First-principles data

crystal; space group; functional; result
Sc2Pd3Si5; Ibam, #72; r²SCAN; "electrons per atom (filled shells, Sc 3d) 1.9; band centre from the Fermi level (filled shells, Sc 3d) -2.31 eV; electrons per atom (filled shells, Pd 4d) 9.2; band centre from the Fermi level (filled shells, Pd 4d) -4.99 eV; electrons per atom (filled shells, Si 3p) 2.9; band centre from the Fermi level (filled shells, Si 3p) -4.41 eV"
high tridymite (silica); -; r²SCAN; "electrons per atom (filled shells, Si 3p) 0.9; band centre from the valence band top (filled shells, Si 3p) -4.82 eV; electrons per atom (filled shells, O 2p) 5.2; band centre from the valence band top (filled shells, O 2p) -2.89 eV"
C12H28B10Si2; C2/m; r2SCAN+rVV10; "electrons per atom (filled shells, H 1s) 0.8; band centre from the valence band top (filled shells, H 1s) -4.24 eV"
Zr8C3ON3; R-3m, #166; r²SCAN; "electrons per atom (filled shells, N 2p) 4.2; band centre from the Fermi level (filled shells, N 2p) -4.89 eV"
Zr2CoNi; P-1, #2; r²SCAN; "electrons per atom (filled shells, Zr 4d) 3.2; band centre from the Fermi level (filled shells, Zr 4d) -2.24 eV; electrons per atom (filled shells, Co 3d) 7.9; band centre from the Fermi level (filled shells, Co 3d) -1.94 eV; electrons per atom (filled shells, Ni 3d) 8.8; band centre from the Fermi level (filled shells, Ni 3d) -2.29 eV"
CaAuF4; I4/mcm, #140; r²SCAN; "electrons per atom (filled shells, Au 5d) 9.2; band centre from the valence band top (filled shells, Au 5d) -2.49 eV; electrons per atom (filled shells, F 2p) 5.7; band centre from the valence band top (filled shells, F 2p) -4.06 eV"
PbNi2F9; C2, #5; r2SCAN+U; "electrons per atom (filled shells, Pb 6s) 0.8; band centre from the valence band top (filled shells, Pb 6s) -8.00 eV; electrons per atom (filled shells, Pb 6p) 0.6; band centre from the valence band top (filled shells, Pb 6p) -4.72 eV; electrons per atom (filled shells, Ni 3d) 8.0; band centre from the valence band top (filled shells, Ni 3d) -2.66 eV"
MoNi2Pt9; P4/mmm, #123; r²SCAN; "electrons per atom (filled shells, Mo 4d) 5.1; band centre from the Fermi level (filled shells, Mo 4d) -3.57 eV; electrons per atom (filled shells, Ni 3d) 8.6; band centre from the Fermi level (filled shells, Ni 3d) -2.33 eV; electrons per atom (filled shells, Pt 5d) 8.9; band centre from the Fermi level (filled shells, Pt 5d) -3.74 eV"
Fe3B7O13F boracite; -; r2SCAN+U; "electrons per atom (filled shells, Fe 3d) 6.2; band centre from the valence band top (filled shells, Fe 3d) -3.30 eV; electrons per atom (filled shells, B 2p) 1.1; band centre from the valence band top (filled shells, B 2p) -6.99 eV; electrons per atom (filled shells, O 2p) 5.0; band centre from the valence band top (filled shells, O 2p) -4.79 eV"
CsRbCu2F8; I-4, #82; r²SCAN; "electrons per atom (filled shells, Cs 5p) 6.0; band centre from the valence band top (filled shells, Cs 5p) -4.45 eV; electrons per atom (filled shells, Rb 4p) 6.0; band centre from the valence band top (filled shells, Rb 4p) -7.11 eV; electrons per atom (filled shells, Cu 3d) 8.8; band centre from the valence band top (filled shells, Cu 3d) -2.05 eV"
TaRuRhIr; Pmmm, #47; r²SCAN; "electrons per atom (filled shells, Ta 5d) 3.8; band centre from the Fermi level (filled shells, Ta 5d) -3.22 eV; electrons per atom (filled shells, Ru 4d) 7.2; band centre from the Fermi level (filled shells, Ru 4d) -2.63 eV; electrons per atom (filled shells, Rh 4d) 8.2; band centre from the Fermi level (filled shells, Rh 4d) -3.08 eV"
La2Rh3IrSn4; P-4m2; r²SCAN; "electrons per atom (filled shells, Ir 5d) 8.1; band centre from the Fermi level (filled shells, Ir 5d) -2.68 eV; electrons per atom (filled shells, Sn 5s) 1.3; band centre from the Fermi level (filled shells, Sn 5s) -7.95 eV; electrons per atom (filled shells, Sn 5p) 2.6; band centre from the Fermi level (filled shells, Sn 5p) -3.17 eV"
Y2Ni4CuGa3; P-4m2; r²SCAN; "electrons per atom (filled shells, Y 4d) 2.1; band centre from the Fermi level (filled shells, Y 4d) -2.63 eV; electrons per atom (filled shells, Ni 3d) 8.9; band centre from the Fermi level (filled shells, Ni 3d) -1.98 eV; electrons per atom (filled shells, Cu 3d) 9.7; band centre from the Fermi level (filled shells, Cu 3d) -3.22 eV"
MgCo2Ge; Fm-3m, #225; r²SCAN; "electrons per atom (filled shells, Co 3d) 8.1; band centre from the Fermi level (filled shells, Co 3d) -1.93 eV; electrons per atom (filled shells, Ge 4s) 1.5; band centre from the Fermi level (filled shells, Ge 4s) -10.01 eV; electrons per atom (filled shells, Ge 4p) 3.5; band centre from the Fermi level (filled shells, Ge 4p) -4.52 eV"
Y2Rh4ZnGe3; P-4m2, #115; r²SCAN; "electrons per atom (filled shells, Ge 4s) 1.4; band centre from the Fermi level (filled shells, Ge 4s) -9.52 eV; electrons per atom (filled shells, Ge 4p) 2.9; band centre from the Fermi level (filled shells, Ge 4p) -3.74 eV"
Rb3Mn2GeBr9; P-3m1, #164; r2SCAN+U+rVV10; "electrons per atom (filled shells, Ge 4p) 1.6; electrons per atom (filled shells, Br 4p) 5.6; band centre from the valence band top (filled shells, Br 4p) -2.19 eV"